Calculations on an α-In2Se3-type monolayer of In2Se3 at the transition state of uniform reversal with its dipole opposite to the polar form's (the polar form is taken with its fourfold metal below and sixfold above, in an applied vertical field D/ε0, positive upward, atoms held fixed) with r2SCAN+rVV10 (remark: not checked against measurements) yield a relative energy at -2 V/nm (polar phase at the same field taken as zero) of 72.66 meV per 5-atom cell, a relative energy at -1 V/nm (polar phase at the same field taken as zero) of 54.35 meV per 5-atom cell, a relative energy at -0.4 V/nm (polar phase at the same field taken as zero) of 43.41 meV per 5-atom cell, a relative energy at 0 V/nm (polar phase at the same field taken as zero) of 36.13 meV per 5-atom cell, a relative energy at 0.4 V/nm (polar phase at the same field taken as zero) of 28.87 meV per 5-atom cell and a relative energy at 1 V/nm (polar phase at the same field taken as zero) of 18.02 meV per 5-atom cell.
Calculations on an α-In2Se3-type monolayer of Ga2S3 at the transition state of uniform reversal with its dipole opposite to the polar form's (the polar form is taken with its fourfold metal below and sixfold above, in an applied vertical field D/ε0, positive upward, atoms held fixed) with GGA-PBEsol (remark: not checked against measurements) yield a relative energy at -2 V/nm (polar phase at the same field taken as zero) of 138.10 meV per 5-atom cell, a relative energy at -1 V/nm (polar phase at the same field taken as zero) of 129.01 meV per 5-atom cell, a relative energy at -0.4 V/nm (polar phase at the same field taken as zero) of 123.55 meV per 5-atom cell, a relative energy at 0 V/nm (polar phase at the same field taken as zero) of 119.91 meV per 5-atom cell, a relative energy at 0.4 V/nm (polar phase at the same field taken as zero) of 116.27 meV per 5-atom cell and a relative energy at 1 V/nm (polar phase at the same field taken as zero) of 110.81 meV per 5-atom cell.